Computed values

Task: estimate the LAK on r²SCAN geometries result for an O atom (bonded to 1 In and 2 Ga at 1.83 to 2.23 Å) in In-Ga-O in the amorphous phase (In:Ga at. ratio 1:1) (defect-free, melt-quenched sample 2) (remark: such values missed their lab check; a learned potential made the glass).
Answer: ¹⁷O quadrupole coupling C_Q (eQV_zz/h) 6.20 MHz

Task: estimate the HSE06 on r²SCAN geometries result for an O atom (bonded to 1 Ga and 3 Zn; to 1 Ga and 2 Zn without the defect; 3.05 Å from the defect) at interstitial H (charge +1; as a hydroxyl; nearest metals Zn at 2.3 Å, Zn at 2.4 Å, Ga at 2.5 Å, Ga at 2.8 Å and In at 3.2 Å) in a-InGaZnO<sub>4</sub> (cooling rate 270 K/ps) (remark: such values missed their lab check; a learned potential made the glass).
Answer: ¹⁷O quadrupole coupling C_Q (eQV_zz/h) -3.22 MHz

Q: What does LAK on r²SCAN geometries give for an O atom (bonded to 1 In, 1 Ga and 1 Zn; 3.95 Å from the defect) at an O vacancy (charge 0; the missing O was bonded to 3 In and 1 Zn; nearest metals Zn at 1.8 Å, In at 2.1 Å, In at 2.6 Å, In at 2.7 Å and Ga at 3.1 Å) in amorphous phase of In-Ga-Zn-O with 4:2:3 cation stoichiometry (remark: such values missed their lab check; a learned potential made the glass)?
A: The ¹⁷O quadrupole coupling C_Q (eQV_zz/h) is 4.01 MHz.

Task: estimate the r²SCAN with semicore states result for an O atom (bonded to 2 In and 1 Ga at 1.81 to 2.12 Å) in amorphous In-Ga-Zn oxide (In:Ga:Zn = 1:2:1) (defect-free, quenched sample 1) (remark: such values missed their lab check; a learned potential made the glass).
Answer: ¹⁷O quadrupole coupling C_Q (eQV_zz/h) 4.25 MHz

Q: What does r²SCAN with semicore states give for an O atom (bonded to 1 Ga and 3 Zn at 1.87 to 2.12 Å) in amorphous phase of In-Ga-Zn-O with 1:3:2 cation stoichiometry (defect-free, melt-quenched sample 4) (remark: such values missed their lab check; a learned potential made the glass)?
A: The ¹⁷O quadrupole coupling C_Q (eQV_zz/h) is 1.79 MHz.

Task: estimate the HSE06 on r²SCAN geometries result for an O atom (bonded to 4 Zn at 1.90 to 2.12 Å) in In-Zn-O in the amorphous phase (In:Zn at. ratio 1:3) (defect-free, melt-quenched sample 3) (remark: such values missed their lab check; a learned potential made the glass).
Answer: ¹⁷O quadrupole coupling C_Q (eQV_zz/h) -2.27 MHz

Task: estimate the r²SCAN with semicore states result for an O atom (bonded to 3 In and 1 Zn at 1.92 to 2.20 Å) in In-Zn-O in the amorphous phase (In:Zn at. ratio 1:1) (defect-free, melt-quenched sample 3) (remark: such values missed their lab check; a learned potential made the glass).
Answer: ¹⁷O quadrupole coupling C_Q (eQV_zz/h) -1.16 MHz

Q: What does HSE06 on r²SCAN geometries give for an O atom (bonded to 2 In, 1 Ga and 1 Zn; 3.26 Å from the defect) at an O vacancy (charge +2; the missing O was bonded to 1 In and 3 Zn; nearest metals Zn at 2.0 Å, In at 2.3 Å, Zn at 2.4 Å, Zn at 2.5 Å and In at 3.6 Å) in amorphous phase of In-Ga-Zn-O with 5:1:6 cation stoichiometry (remark: such values missed their lab check; a learned potential made the glass)?
A: The ¹⁷O quadrupole coupling C_Q (eQV_zz/h) is 2.41 MHz.